Simulation summary

compound; space group; method; result
AuBaTe₃Y; Pnma; r2SCAN+rVV10; "VBM-referenced center of mass of the occupied Te 5s partial DOS -11.19 eV; per-atom electron population of the occupied Te(5p) states 4.8; VBM-referenced center of mass of the occupied Te 5p partial DOS -2.66 eV"
Rb2GeAs2; Ibam; r2SCAN+rVV10; "VBM-referenced center of mass of the occupied As 4s partial DOS -9.91 eV; per-atom electron population of the occupied As(4p) states 4.0; VBM-referenced center of mass of the occupied As 4p partial DOS -1.85 eV"
Ag2Ga2Se3S; C2; r2SCAN meta-GGA; "VBM-referenced center of mass of the occupied Se 4p partial DOS -2.80 eV; per-atom electron population of the occupied S(3p) states 4.7; VBM-referenced center of mass of the occupied S 3p partial DOS -3.33 eV"
CuLaSTe; P2₁/c; r2SCAN meta-GGA; "VBM-referenced center of mass of the occupied Te 5s partial DOS -11.32 eV; per-atom electron population of the occupied Te(5p) states 4.6; VBM-referenced center of mass of the occupied Te 5p partial DOS -2.84 eV; per-atom electron population of the occupied S(3p) states 4.7; VBM-referenced center of mass of the occupied S 3p partial DOS -3.44 eV"
Br₈Cs₃Hg₂Tl; P3̄m1; r2SCAN+rVV10; "VBM-referenced center of mass of the occupied Hg 5d partial DOS -6.15 eV; per-atom electron population of the occupied Br(4p) states 5.6; VBM-referenced center of mass of the occupied Br 4p partial DOS -1.80 eV"
Cl₅CsGe₂; I4/mcm; r2SCAN+rVV10; VBM-referenced center of mass of the occupied Cl 3p partial DOS -2.02 eV
AsCuS₂; Pna2₁; r2SCAN meta-GGA; VBM-referenced center of mass of the occupied S 3p partial DOS -3.98 eV
Cl₁₈CsErTa₆; P3̄1c; r2SCAN+rVV10; VBM-referenced center of mass of the occupied Cl 3p partial DOS -4.84 eV
BaTeS3; Pna21; r2SCAN+rVV10; VBM-referenced center of mass of the occupied S 3p partial DOS -2.07 eV
Cl₆PuTi; C2/m; r2SCAN+U+rVV10; VBM-referenced center of mass of the occupied Cl 3p partial DOS -3.65 eV
InMnSe₃Ti; P2₁/m; r2SCAN meta-GGA; "VBM-referenced center of mass of the occupied Ti 3d partial DOS -2.33 eV; per-atom electron population of the occupied Se(4p) states 4.7; VBM-referenced center of mass of the occupied Se 4p partial DOS -3.43 eV"
Cl₉Cs₃Hg₂Pb; P3̄m1; r2SCAN+rVV10; "VBM-referenced center of mass of the occupied Hg 5d partial DOS -6.20 eV; per-atom electron population of the occupied Cl(3p) states 5.6; VBM-referenced center of mass of the occupied Cl 3p partial DOS -2.44 eV"
Br₅EuRb₂; Pnma; r2SCAN+rVV10; VBM-referenced center of mass of the occupied Br 4p partial DOS -1.15 eV
C₁₂H₁₆NiS₈; P1; r2SCAN+rVV10; VBM-referenced center of mass of the occupied S 3p partial DOS -3.85 eV
CsSnVBr6; P312; r2SCAN+U+rVV10; "VBM-referenced center of mass of the occupied V 3d partial DOS -1.14 eV; per-atom electron population of the occupied Br(4p) states 5.4; VBM-referenced center of mass of the occupied Br 4p partial DOS -2.73 eV"
Bi4Po3S3; R3m; r2SCAN+rVV10; VBM-referenced center of mass of the occupied S 3p partial DOS -2.78 eV
As₃Mg₂PSi₂; C2; r2SCAN meta-GGA; VBM-referenced center of mass of the occupied P 3p partial DOS -2.61 eV
AgBaLaS₂Te; Cmcm; r2SCAN+rVV10; VBM-referenced center of mass of the occupied S 3p partial DOS -2.26 eV
Ag₂BeS₄Sn; I4̄; r2SCAN meta-GGA; VBM-referenced center of mass of the occupied S 3p partial DOS -3.05 eV
AgCl₆Rb₂Yb; Fm3̄m; r2SCAN+rVV10; "VBM-referenced center of mass of the occupied Yb 4f partial DOS -1.66 eV; per-atom electron population of the occupied Cl(3p) states 5.6; VBM-referenced center of mass of the occupied Cl 3p partial DOS -2.39 eV"
AlAs₂CsZn; Cmme; r2SCAN+rVV10; "VBM-referenced center of mass of the occupied As 4s partial DOS -9.95 eV; per-atom electron population of the occupied As(4p) states 4.2; VBM-referenced center of mass of the occupied As 4p partial DOS -1.98 eV"
TlCdVBr6; C2; r2SCAN+U+rVV10; "VBM-referenced center of mass of the occupied V 3d partial DOS -1.72 eV; per-atom electron population of the occupied Br(4p) states 5.5; VBM-referenced center of mass of the occupied Br 4p partial DOS -1.94 eV"
Cl₁₈KLuTa₆; R3; r2SCAN meta-GGA; "VBM-referenced center of mass of the occupied Ta 5d partial DOS -3.27 eV; per-atom electron population of the occupied Cl(3p) states 5.4; VBM-referenced center of mass of the occupied Cl 3p partial DOS -4.67 eV"
Br₇Cs₃Sn; P4/mbm; r2SCAN+rVV10; VBM-referenced center of mass of the occupied Br 4p partial DOS -1.45 eV
CuLaTe₂; P2₁/c; r2SCAN+rVV10; "VBM-referenced center of mass of the occupied Te 5s partial DOS -11.15 eV; per-atom electron population of the occupied Te(5p) states 4.6; VBM-referenced center of mass of the occupied Te 5p partial DOS -2.75 eV"
RbSnCl3; Pnma; r2SCAN+rVV10; VBM-referenced center of mass of the occupied Cl 3p partial DOS -2.22 eV
ClPaRbSe₂; P2₁/m; r2SCAN+rVV10; "VBM-referenced center of mass of the occupied Se 4p partial DOS -2.87 eV; per-atom electron population of the occupied Cl(3p) states 5.4; VBM-referenced center of mass of the occupied Cl 3p partial DOS -4.36 eV"
AgPuRbSe₃; Cmcm; r2SCAN+rVV10; "VBM-referenced center of mass of the occupied Pu 5f partial DOS -1.40 eV; per-atom electron population of the occupied Se(4p) states 4.6; VBM-referenced center of mass of the occupied Se 4p partial DOS -2.12 eV"
Ag₂CeFr₂Te₄; C2/m; r2SCAN+rVV10; "VBM-referenced center of mass of the occupied Te 5s partial DOS -10.67 eV; per-atom electron population of the occupied Te(5p) states 4.7; VBM-referenced center of mass of the occupied Te 5p partial DOS -1.98 eV"
FrZnCmS₃; Cmcm; r2SCAN+rVV10; VBM-referenced center of mass of the occupied S 3p partial DOS -1.73 eV
C₄H₁₀Cl₄NbS₂; P2₁; r2SCAN+rVV10; VBM-referenced center of mass of the occupied Cl 3p partial DOS -3.73 eV
KGdTe4; P4/nbm; r2SCAN+rVV10; "VBM-referenced center of mass of the occupied Te 5s partial DOS -11.36 eV; per-atom electron population of the occupied Te(5p) states 4.4; VBM-referenced center of mass of the occupied Te 5p partial DOS -2.91 eV"